free-standing 2H-MoSe$_{2}$ monolayer containing O_Se next to V_Se in the opposite Se sublayer by rev-vdW-DF2 (remark: such values missed their lab check) -> transition level above valence band (+1/0) -0.27 eV, transition level below conduction band (+1/0) 1.76 eV, transition level relative to the vacuum level (+1/0) -5.80 eV, transition level above valence band (0/-1) 1.38 eV, transition level below conduction band (0/-1) 0.11 eV, transition level relative to the vacuum level (0/-1) -4.15 eV
MgO, Pd$_{i}$ by G₀W₀@r2SCAN + r2SCAN relaxation energies (remark: a lower state may be missing; less sure for a partly filled d or f shell; an unsure finite-size correction; the host's gap may be too narrow; not converged with the cell's size; not checked against measurements) -> transition level above valence band (+3/+2) 0.69 eV